First-principles data

Task: estimate the r²SCAN result for orthorhombic Ca3P4 [Fdd2, no. 43] (at 600 K).
Answer: grain-interior phonon thermal conductivity parallel to a at 100 nm grain size 1.5 W m⁻¹ K⁻¹, single-grain lattice thermal conductivity κ_l (b axis, 100 nm grain) 1.5 W m⁻¹ K⁻¹ and lattice thermal conductivity along the c axis within a single 100 nm grain 1.5 W m⁻¹ K⁻¹

Q: What does r²SCAN give for rhombohedral Ti2Ru3Sb2 [R3m, no. 160] (at 300 K)?
A: The grain-interior phonon thermal conductivity parallel to a at 100 nm grain size is 7.7 W m⁻¹ K⁻¹, the single-grain lattice thermal conductivity κ_l (b axis, 100 nm grain) is 7.7 W m⁻¹ K⁻¹ and the lattice thermal conductivity along the c axis within a single 100 nm grain is 5.5 W m⁻¹ K⁻¹.

Q: What does r²SCAN give for trigonal Ca2MgO3 [P-3m1, no. 164] (at 300 K)?
A: The grain-interior phonon thermal conductivity parallel to a at 100 nm grain size is 8.2 W m⁻¹ K⁻¹, the single-grain lattice thermal conductivity κ_l (b axis, 100 nm grain) is 8.2 W m⁻¹ K⁻¹ and the lattice thermal conductivity along the c axis within a single 100 nm grain is 8.4 W m⁻¹ K⁻¹.

Q: What does r²SCAN+rVV10 give for tetragonal SrCa4Te5 [I4/mmm, no. 139] (at 300 K)?
A: The grain-interior phonon thermal conductivity parallel to a at 100 nm grain size is 5.2 W m⁻¹ K⁻¹, the single-grain lattice thermal conductivity κ_l (b axis, 100 nm grain) is 5.2 W m⁻¹ K⁻¹ and the lattice thermal conductivity along the c axis within a single 100 nm grain is 2.6 W m⁻¹ K⁻¹.

Task: estimate the r²SCAN result for orthorhombic MgZnS2 [Pmn2_1, no. 31] (at 600 K).
Answer: grain-interior phonon thermal conductivity parallel to a at 100 nm grain size 5.0 W m⁻¹ K⁻¹, single-grain lattice thermal conductivity κ_l (b axis, 100 nm grain) 3.2 W m⁻¹ K⁻¹ and lattice thermal conductivity along the c axis within a single 100 nm grain 4.3 W m⁻¹ K⁻¹

Task: estimate the r²SCAN result for baddeleyite-type ScOF (at 300 K).
Answer: grain-interior phonon thermal conductivity parallel to a at 100 nm grain size 5.0 W m⁻¹ K⁻¹, single-grain lattice thermal conductivity κ_l (b axis, 100 nm grain) 6.9 W m⁻¹ K⁻¹ and lattice thermal conductivity along the c axis within a single 100 nm grain 7.7 W m⁻¹ K⁻¹

Task: estimate the r²SCAN result for triclinic Ca2AgCuF8 [P-1, no. 2] (at 300 K).
Answer: grain-interior phonon thermal conductivity parallel to a at 100 nm grain size 2.3 W m⁻¹ K⁻¹, single-grain lattice thermal conductivity κ_l (b axis, 100 nm grain) 2.3 W m⁻¹ K⁻¹ and lattice thermal conductivity along the c axis within a single 100 nm grain 2.2 W m⁻¹ K⁻¹

Q: What does r²SCAN give for hexagonal Rb2TiSi3O9 [P6_3/m, no. 176] (at 300 K)?
A: The grain-interior phonon thermal conductivity parallel to a at 100 nm grain size is 1.9 W m⁻¹ K⁻¹, the single-grain lattice thermal conductivity κ_l (b axis, 100 nm grain) is 1.9 W m⁻¹ K⁻¹ and the lattice thermal conductivity along the c axis within a single 100 nm grain is 2.8 W m⁻¹ K⁻¹.

Task: estimate the r²SCAN result for YGaTeO6 [P-31c] (at 300 K).
Answer: grain-interior phonon thermal conductivity parallel to a at 100 nm grain size 7.1 W m⁻¹ K⁻¹, single-grain lattice thermal conductivity κ_l (b axis, 100 nm grain) 7.1 W m⁻¹ K⁻¹ and lattice thermal conductivity along the c axis within a single 100 nm grain 5.8 W m⁻¹ K⁻¹

Q: What does r²SCAN+rVV10 give for Ba2ZnSnS5 [Cmc21] (at 300 K)?
A: The grain-interior phonon thermal conductivity parallel to a at 100 nm grain size is 1.9 W m⁻¹ K⁻¹, the single-grain lattice thermal conductivity κ_l (b axis, 100 nm grain) is 0.61 W m⁻¹ K⁻¹ and the lattice thermal conductivity along the c axis within a single 100 nm grain is 0.86 W m⁻¹ K⁻¹.

Q: What does r²SCAN+rVV10 give for hexagonal KZnAs [P6_3/mmc, no. 194] (at 300 K)?
A: The grain-interior phonon thermal conductivity parallel to a at 100 nm grain size is 4.0 W m⁻¹ K⁻¹, the single-grain lattice thermal conductivity κ_l (b axis, 100 nm grain) is 4.0 W m⁻¹ K⁻¹ and the lattice thermal conductivity along the c axis within a single 100 nm grain is 1.1 W m⁻¹ K⁻¹.

Q: What does r²SCAN give for SrSb2O6 [P63/mcm] (at 600 K)?
A: The grain-interior phonon thermal conductivity parallel to a at 100 nm grain size is 4.9 W m⁻¹ K⁻¹, the single-grain lattice thermal conductivity κ_l (b axis, 100 nm grain) is 4.9 W m⁻¹ K⁻¹ and the lattice thermal conductivity along the c axis within a single 100 nm grain is 2.1 W m⁻¹ K⁻¹.

Q: What does r²SCAN+rVV10 give for tetragonal BaGaAlSe4 [P4/nbm, no. 125] (at 600 K)?
A: The grain-interior phonon thermal conductivity parallel to a at 100 nm grain size is 0.76 W m⁻¹ K⁻¹, the single-grain lattice thermal conductivity κ_l (b axis, 100 nm grain) is 0.76 W m⁻¹ K⁻¹ and the lattice thermal conductivity along the c axis within a single 100 nm grain is 1.8 W m⁻¹ K⁻¹.

Task: estimate the r²SCAN result for orthorhombic La2MgZnS5 [Cmc2_1, no. 36] (at 300 K).
Answer: grain-interior phonon thermal conductivity parallel to a at 100 nm grain size 2.5 W m⁻¹ K⁻¹, single-grain lattice thermal conductivity κ_l (b axis, 100 nm grain) 1.4 W m⁻¹ K⁻¹ and lattice thermal conductivity along the c axis within a single 100 nm grain 1.3 W m⁻¹ K⁻¹

Q: What does r²SCAN+U give for NiV(BO3)2 [P-1] (at 300 K)?
A: The grain-interior phonon thermal conductivity parallel to a at 100 nm grain size is 11 W m⁻¹ K⁻¹, the single-grain lattice thermal conductivity κ_l (b axis, 100 nm grain) is 11 W m⁻¹ K⁻¹ and the lattice thermal conductivity along the c axis within a single 100 nm grain is 8.4 W m⁻¹ K⁻¹.

Task: estimate the r²SCAN result for monoclinic Ba2Si3O8 [P2_1, no. 4] (at 600 K).
Answer: grain-interior phonon thermal conductivity parallel to a at 100 nm grain size 0.97 W m⁻¹ K⁻¹, single-grain lattice thermal conductivity κ_l (b axis, 100 nm grain) 1.5 W m⁻¹ K⁻¹ and lattice thermal conductivity along the c axis within a single 100 nm grain 0.89 W m⁻¹ K⁻¹